* cubic Ti₃AuC (Pm3̄m), Hf_Ti defect, on 1 of 21 sublattice sites: HSE N(E) within ~0.4 eV of EF 0.312 states/eV per atom
* Ca2AlGaO5 (P1): N12-SX calculated band gap Eg 5.02 eV
* tetragonal CrSnO₄(100) slab (I4̄m2), 7.6 Å thick film: BEEF-vdW CBM depth below vacuum 5.51 eV
* monoclinic Hf₂TiGe₂ (C2/m): HSE formation energy -0.64 eV per atom